DFT results

compound	case	theory	remark	Ti 2p3/2 core ionization energy (relative to the vacuum level of the surface with no adsorbate, calibrated using one experimental peak) [eV]
hydroxylated anatase TiO2(001), with 4.7 terminal OH per nm²	surface Ti atom (bonded to 5 O, and to O of the adsorbate; 1.5 Å below the adsorbate-free surface's top heavy atom) beside the adsorbed product of the step O-Ti(OMe)3* + H2O → O-Ti(OH)(OMe)2* + MeOH (earlier: Ti(OMe)4 monomer binds at O-H and loses OMe as MeOH), coverage 0.78 per nm²	r2SCAN ΔSCF on r2SCAN+rVV10 geometries	its lab check passed, but had no case like this; the real surface's full reconstruction is left out; its calibration, in a metal, may not carry over; the product may have lower forms; less sure for a transition metal in a compound	463.42